Calculated properties

CsScH₂P₂O₈ (space group P2₁/c), uniaxial strain ε = +1.5% along [100]; r2SCAN (remark: without LO-TO splitting); highest phonon wavenumber at q = 0 (without LO–TO splitting) 3628 cm-1
BaSrPCl (space group R3m); RPA@r²SCAN; ΔH_f -1.91 eV per atom
MgSn₂PbTe₄ (magnesium tin lead telluride) (space group P2/m), in the unit cell of MgSn₂CdTe₄; BEEF-vdW; bulk elastic modulus 48 GPa
TaMnPt6 (space group P4/mmm); r2SCAN; net magnetic moment μ 0.62 μB/atom
C₁₂H₁₄N₂O₂Se₄ (space group P2₁/c); LDA (remark: doubtful: it includes the strain energy of another functional's geometry); ΔH_f -0.16 eV per atom
intermetallic RuNi₃Al₄ (space group P4/mmm); mBEEF; theoretical electronic band gap 0.00 eV
TaPtGe (tantalum platinum germanide) (space group Pnma); r2SCAN; cell volume per atom 16.0 Å3/atom
InAl₃SbAs₃ (space group P1); PBEsol; ΔH_f -0.28 eV per atom
CdP2 (space group Pna21); MVS; reciprocal of the direction-averaged inverse hole effective mass 0.597 mₑ
HfRe2S3Se2Te (space group Cm), -2.4% biaxial strain in the (001) plane; LAK; reciprocal of the direction-averaged inverse hole effective mass 1.535 mₑ
GaAs₃Sb₄Se₄Te₈ (space group Pm); HSE06+D3(BJ) (remark: doubtful: the gap is so narrow that the bands may be crossed or inverted); theoretical smallest direct gap 0.363 eV
intermetallic CeZnCd (space group P6₃/mmc); r2SCAN (remark: doubtful: it includes the strain energy of another functional's geometry); ΔH_f -0.28 eV per atom
PbCrF₆ (lead chromium fluoride) (space group R-3m); PBEsol; ΔH_f -2.44 eV per atom
Ge₇Si (space group P-4m2), biaxially strained by -0.8% in the (001) plane; PBEsol; theoretical smallest direct gap 0.372 eV
Ti₂CrCoPt₂Al₂ (space group Pmmm); AM05 (remark: doubtful: it includes the strain energy of another functional's geometry); ΔH_f -0.65 eV per atom
intermetallic Ni₂Ag₂In₅Bi (space group P3m1), biaxially strained by -3% in the (0001) plane; PBEsol (remark: doubtful); DOS within ~0.2 eV of E_F 0.465 states/eV per atom; strain energy per atom 12.85 meV/atom